DFT results

Calculations on an unsupported nanowire of diameter 0.61 nm with its axis along [100], made of Cu (Fm-3m, No. 225) (9 atoms per repeat) with RPBE on rescaled r2SCAN geometries (remark: not checked against measurements) yield an energy per atom relative to the bulk crystal at 0 K of 0.712 eV atom⁻¹ and an excess energy per unit nominal surface area at 0 K of 1.43 J m-2. Calculations on the Rh adatom on Rh-terminated Pnma Rh2Si(100) (ideal cut, lowest-energy termination) with RPBE + transition-state theory with r2SCAN vibrations (remark: the same calculation in r2SCAN missed its lab check on pure metals' adatoms) yield a log10 of the defect diffusion coefficient along [010] in cm²/s at 300 °C of -10.4, a log10 surface mass diffusivity δD [cm³/s], stoichiometric crystal, [010] direction, 100 °C of -28.1, a log10 surface mass diffusivity δD [cm³/s], stoichiometric crystal, [010] direction, 300 °C of -21.8 and a log10 surface mass diffusivity δD [cm³/s], stoichiometric crystal, [010] direction, 400 °C of -20.0. Calculations on gaseous Ti(NH2)4 with PBE0-D3(BJ) yield a dipole moment of the molecule, μ of 0.01 D, an energy of the highest occupied molecular orbital of -6.88 eV, a calculated ε_LUMO − ε_HOMO of 6.18 eV, a ZPE of 259.7 kJ mol⁻¹, a standard absolute molar entropy, 298 K of 388 J/(mol K) and a harmonic frequency of the strongest IR band of 721 cm⁻¹. Calculations on the reaction pyridine → C5H4N* + H* (by C-H scission) on clean Pt(111) surface (1.07 nm² cell) with optB88-vdW//r2SCAN+rVV10 (remark: r2SCAN+rVV10 missed its lab check on barriers; its electronic state is in doubt) yield a transition-state energy relative to the adsorbed state of 0.71 eV and a transition-state energy relative to the separated reactants of -0.71 eV. With DD-RSH-CAM, we obtain for a Li_C center in 4H-CSi (P6_3mc, No. 186) (on the 2a site with 4 Si neighbours at a mean 1.89 Å) (remark: a charge may not be stable) a luminescence band width at room temperature for capture of an electron by the defect with charge +2 of 0.46 eV. Calculations on an O atom (bonded to 2 In and 1 Ga; 2.92 Å from the defect) at an O vacancy (charge +2; the missing O was bonded to 2 In and 1 Ga; nearest metals In at 2.4 Å, Ga at 2.6 Å, Ga at 2.8 Å, In at 3.0 Å and Ga at 3.2 Å) in amorphous InGaZnO_x (In/Ga/Zn molar ratio 1/2/1) with DFT-r2SCAN (remark: not checked against measurements; a learned potential made the glass; without the cell's charged background, about 0.2 eV higher per unit of positive charge; with the core hole its sign may differ) yield an initial-state O 1s core-level shift (CLS) from the mean O binding energy in the defect-free film of -0.10 eV and an initial-state O 1s core-level binding energy shift relative to the same atom in the defect-free structure of 0.18 eV. With r2SCAN+rVV10//rev-vdW-DF2, we obtain for the reaction Co(Cp)* + H* → Co* + CpH* on Si-terminated CoSi2(111) (remark: this method puts whole depositions too far uphill) a ΔE_rxn (species adsorbed separately) of 0.89 eV. With r2SCAN ΔSCF on r2SCAN+rVV10 geometries, we obtain for a C atom (in C6H19AlN3; bonded to 3 H and N; C-N 1.45 Å; one of 4 alike) of reacted Al(NMe2)3 (turned into C6H19AlN3 (with H from the slab, on Si)) on (2×1)-reconstructed Si(100) surface with each dimer atom capped by one H (coverage 0.85 per nm²) (remark: not checked against measurements; other products may be lower) an Eb(C 1s) − Eb(1s of C bonded to 3 H and N in gaseous Al(NMe2)3) of -0.86 eV, an initial-state part of the C 1s shift (relative to C bonded to 3 H and N in gaseous Al(NMe2)3) of 0.35 eV and a final-state (screening) part of the C 1s shift (relative to C bonded to 3 H and N in gaseous Al(NMe2)3) of -1.21 eV. Calculations on the aqueous cleavage of the Ge-S bond of Ge(OH)3-SGeH3 (a cluster model of sulfur-passivated germanium) by water (3 further explicit waters, in pure water, an alternative to the lowest path found, associative path) with PBE0-D3(BJ)/SMD//B3LYP-D4 (remark: this method missed its lab check) yield a ΔG‡(25 °C, largest rise from reactants or any earlier minimum) of 82.3 kJ mol⁻¹. With rev-vdW-DF2, we obtain for MoO(HCl)N adsorbed on Mo/N-terminated β-Mo2N(001) (remark: some starts fell apart, so it may be short-lived) an adsorbate net charge from Bader charge analysis of -0.96 e, a work function change upon adsorption at one adsorbate per 1.08 nm² of -0.61 eV and a harmonic ν_max of the adsorbate of 2291 cm⁻¹. Calculations on Ru on Ni's site in NiAl (Pm-3m) with PBEsol on r2SCAN geometries (remark: not checked against measurements) yield a solution energy of Ru relative to bulk Ru and bulk Ni of 0.12 eV. With PBEsol on r2SCAN geometries, we obtain for an extra Mo atom in amorphous HfSiO4 (charge +2, mean over cells) (remark: not checked against measurements; a learned potential made the glass) an overall barrier to travel 10 Å from the most stable position of 2.14 eV.